AlH2I* → AlH2* + I* on Mo(110)
functional: RPBE//rev-vdW-DF2
remark: this method puts whole depositions too far uphill; a bond is so stretched that an adsorbate may be little more than its pieces
energy of reaction with all species adsorbed separately: -0.23 eV

CH2C(C)C(CH2)CH2 + O → CH2C(C)C(CH)CH2 + OH reaction with all species adsorbed on Ru(10-15)
functional: RPBE//rev-vdW-DF2
remark: not checked against measurements
energy of reaction with all species adsorbed separately: 0.31 eV

amorphous WO3 with 4.1 OH/nm² (model of the native oxide on W), reaction [C4H12NSi]H* + MoCl5 → [C4H12NSi]MoCl4* + HCl at a full inhibitor layer of bis(dimethylamino)dimethylsilane (bound by SiMe2(NMe2)2 + 2 H* → SiC4H13N* + C2H7N; 2.0 per nm²), less one molecule per cell,, cell footprint 1.46 nm²
functional: r2SCAN+rVV10
remark: not checked against measurements; one patch of a glass that a learned potential made
energy change of reaction from isolated reactants to adsorbed products: 0.94 eV
ΔEr for non-interacting reactants going to non-interacting products: 1.53 eV

hydroxylated monoclinic ZrO2(-111) with 4.5 bridging OH nm⁻², reaction [C4H9O]* + Ru(tmm)(CO)3 → [C4H9O]Ru(tmm)(CO)2* + CO (Ru(tmm)(CO)3 = tricarbonyl(trimethylenemethane)ruthenium) at a full inhibitor layer of butanal (bound by butanal + H* → C4H9O*; 3.0 per nm²), less one molecule per cell,, cell footprint 1.33 nm²
functional: HSE06-D3(BJ)//r2SCAN+rVV10
remark: not checked against measurements
energy change of reaction from isolated reactants to adsorbed products: 0.58 eV

cyclo[CH2CH2CH2CH2CH]* → cyclo[CH2CH2CH2CHCH]* + H* on Al/Ir-terminated IrAl(110)
functional: optB88-vdW//rev-vdW-DF2
remark: not checked against measurements
energy of reaction with all species adsorbed separately: -0.66 eV

amorphous MgSiO3 network, reaction Si-O + H2O → Si-OH + H-O of one molecule with one Si-O bond, averaged over 3 representative bonds
functional: PBE0-D3(BJ) on r2SCAN+rVV10 geometries
remark: the same calculation in r2SCAN+rVV10 missed its lab check on reaction energies; a learned potential made the glass; the search is unsure in glasses with a metal; at some sites the attacked bond doesn't fully break
energy of reaction from the separated gas molecule and glass, negative when energetically favored: 0.70 eV

clean Si(001)-2×1 at an in-plane strain of +3.0%, reaction N (adatom) + Si (top layer) → N (top layer) + Si (adatom) (an adatom's exchange into the top layer), cell cross-section 2.51 nm² parallel to the surface
functional: HSE06-D3(BJ)//r2SCAN+rVV10
remark: not checked against measurements; a bare dimer is flat rather than buckled in some state; its electronic state is in doubt; on this stretched face a flat dimer may be lower
reaction energy ΔE: 0.73 eV

amorphous SiO2 with 4.1 OH/nm², reaction [C2H3O2]* + Mo(PhEt)2 → [C2H3O2]Mo(PhEt)* + PhEt (Mo(PhEt)2 = bis(ethylbenzene)molybdenum) at a full inhibitor layer of acetic acid (bound by AcOH + OH* → C2H3O2* + H2O; 3.4 per nm²), cell footprint 1.45 nm²
functional: optB88-vdW//r2SCAN+rVV10
remark: not checked against measurements; one patch of a glass that a learned potential made; the slab has a lower form
energy change of reaction from isolated reactants to adsorbed products: -0.01 eV

the reaction Al(EtCp)Cl* → Al(EtCp)* + Cl* on Al/Ni-terminated NiAl(110)
functional: optB88-vdW//rev-vdW-DF2
remark: this method puts whole depositions too far uphill
energy of reaction with all species adsorbed separately: 0.13 eV

dissociation of adsorbed Ta(N(CH3)2)5 into adsorbed Ta(N(CH3)2)4 and N(CH3)2 on Al-terminated Al3Ta(110)
functional: RPBE//rev-vdW-DF2
remark: this method puts whole depositions too far uphill
energy of reaction with all species adsorbed separately: -0.67 eV

(2×1)-reconstructed Si(100) carrying one H on every dimer atom, etch step H(g) → H (on its neighbour Si), with the surface's Si-Si parted (the first reaction of H• near the Si-Si dimer bond of (*O)(*Si)(*SiH)SiH; O inserted in one of its back bonds), simulation cell with a 1.18 nm² cross-section parallel to the surface
functional: HSE06-D3(BJ)//r2SCAN+rVV10 with a ωB97M-V cluster correction
remark: not checked against measurements
energy change from the separated reactants to the product: -0.91 eV

amorphous Ta2O5 with 4.7 OH/nm², reaction Ru(tmm)(CO)3 → Ru(tmm)(CO)2* + CO (Ru(tmm)(CO)3 = tricarbonyl(trimethylenemethane)ruthenium) at a full inhibitor layer of trimethoxy(propyl)silane (bound by Si(nPr)(OMe)3 + H* → SiC5H13O2* + CH4O; 1.6 per nm²), cell footprint 1.27 nm²
functional: ωB97M-V//r2SCAN+rVV10
remark: not checked against measurements; one patch of a glass that a learned potential made; the slab has a lower form
energy change of reaction from isolated reactants to adsorbed products: 0.19 eV
ΔEr for non-interacting reactants going to non-interacting products: 0.52 eV

amorphous Al2O3 with 7.2 OH/nm², reaction O-H* + SiH2Cl2 → O-SiH2Cl* + HCl, cell footprint 1.11 nm²
functional: r2SCAN+rVV10
remark: not checked against measurements; one patch of a glass that a learned potential made; other bonds change too; the slab has a lower form
energy change of reaction from isolated reactants to adsorbed products: -1.23 eV
ΔEr for non-interacting reactants going to non-interacting products: -0.76 eV
gaseous product desorption energy: 0.47 eV

Ge(111), with one Br on each top Ge atom, etch step (*Ge)2GeBr2 + HBr(g) → (*Ge)GeBr3 + *GeH (HBr breaking the Ge-Ge back bond; once the site has reacted with 1 Br2), 1.25 nm² cell
functional: rev-vdW-DF2//r2SCAN+rVV10
remark: not checked against measurements; an adsorbed atom starts beneath the surface; includes the strain of a crowded layer; other bonds change too
energy change from the separated reactants to the product: -1.72 eV

surface dissociation step CH3NH2* + * → CH3NH* + H* on Al/Rh-terminated RhAl(110)
functional: optB88-vdW//rev-vdW-DF2
remark: not checked against measurements
energy of reaction with all species adsorbed separately: -0.01 eV

amorphous Si2N2O with 1.7 NH2, 3.4 OH and 3.4 NH per nm², reaction N-H* + SiH3Cl → N-SiH3* + HCl, 1.18 nm² cell
functional: rev-vdW-DF2//r2SCAN+rVV10
remark: not checked against measurements; its edge-sharing tetrahedra may be unusually reactive; one patch of a glass that a learned potential made; the slab has a lower form
ΔEr for non-interacting reactants going to non-interacting products: 0.40 eV